DFT results

[DD-RSH-CAM] 2H-WSe2, oxygen interstitial defect (O_i): nearest-neighbor O-W distance (charge state 0) = 1.97 angstrom